At the r²SCAN+rVV10 level, a (001)-oriented surface of Ba5P4 in Pnma (top layer 2 Ba, then 2 Ba and P) shows an E_surf of 0.56 J/m2.